low-density amorphous InGaZnO4 (5.24 g/cm³), O atom (bonded to 3 In and 1 Ga at 2.06 to 2.30 Å), defect-free quenched configuration #5
functional: HSE06 on r2SCAN geometries
remark: such values missed their lab check; a learned potential made the glass
C_Q (e²qQ/h) of ¹⁷O: 2.65 MHz